- Pd3Ti5 [P4/mmm], (110) facet, 10.2 Å film: r2SCAN meta-GGA surface energy 1.99 J/m²
- SnPb4S2Se3 [Cm], (010) facet, 6.4 Å film: r²SCAN+rVV10+SOC (remark: doubtful: it includes the strain energy of another functional's geometry) surface energy 0.53 J/m²
- AlYMg [P-62m], (10-10) facet, 6.3 Å film: DFT (PBEsol) density of states within about 0.2 eV of the Fermi level 1.088 states/eV per atom
- YHBrI [R3m], sheet, 1 layer: HSE06+D3 computed band gap 4.41 eV
- CuBC4N4 [P-43m]: evGW0@PBEsol median energy of the optical transitions 10.25 eV
- Sc3SeS2 [Immm]: DFT-LDA (remark: doubtful: it includes the strain energy of another functional's geometry) energy of formation -2.07 eV per atom
- ZrScSe, (101) slab, about 10 Å thick (on the ordered crystal's own axes): vdW-DF2 density of states within about 0.2 eV of the Fermi level 1.020 states/eV per atom
- Sn2CoCe6 [P-62m]: PET-OMat-S (machine-learned potential) elastic constant C44 24.24 GPa, highest zone-centre vibration of the computed cell 153.5 cm⁻¹, Poisson's ratio (Hill average) 0.303, longitudinal speed of sound in a polycrystal 2.766 km/s, transverse speed of sound in a polycrystal 1.469 km/s, elastic Debye temperature 163.8 K
- Ni2Pt7Cu5W2 [I-42m]: DFT (PBEsol) energy of formation -0.08 eV per atom
- AgTa8 [I4/mmm]: PET-OMAD-S (machine-learned potential) bulk modulus 182 GPa
- In3Ga2As3Sb2 [Imm2]: DFT (PBEsol) lowest optical phonon at the zone centre (negative if imaginary) 30.40 cm⁻¹
- CrSCl [Pmmn], neutral S-on-Cl antisite, 24-atom cell: r²SCAN+rVV10 mean outward shift of the defect site's first shell of neighbours -0.062 Å, largest shift of a host atom 0.062 Å
- M-NbYO4, Sr(Y), 1 in 8: HSE06 hybrid DFT computed gap between filled and empty levels 0.000 eV
- Mo10Ta [C2/m], (100) facet, 5.6 Å film: r²SCAN+SOC density of states within about 0.2 eV of the Fermi level 1.053 states/eV per atom
- Ga2V2Nb [C2/m]: r2SCAN meta-GGA shortest distance between two atoms 2.636 Å
- NaSbSe2 [C2/m]: optB88-vdW mean electron mass 0.16 electron masses